DFT results

## Co5Pd4Ni3 (Cm)
DFT-PBEsol results
density of states within about 0.4 eV of the Fermi energy: 1.141 states/eV per atom
spin polarization near the Fermi level: -67.64 %
maximum local spin moment: 1.877 μ_B

## cubic Mn<sub>7</sub>YO<sub>12</sub> (Im-3), neutral Mn vacancy (VMn) (4-fold site), 40-atom supercell, referenced to the pure elements
BEEF-vdW results
remark: not the ground state; doubtful: it includes the strain energy of another functional's geometry
energy of formation: 2.23 eV